[PBEsol] LiBa₂AgAs₂ in #187 (remark: without LO-TO splitting): highest zone-center phonon frequency = 342 cm-1
[PET-OMat-S (machine-learned potential)] Nb₂RhNiCu₂Al₂ in #115 (remark: without LO-TO splitting): highest zone-center phonon frequency = 300 cm-1
[r²SCAN] HfAgCu₄ in #216 (remark: without LO-TO splitting): highest zone-center phonon frequency = 334 cm-1
[PET-OMat-S (machine-learned potential)] CdBi₂Te₂Se₂ in #5 (remark: without LO-TO splitting): highest zone-center phonon frequency = 155 cm-1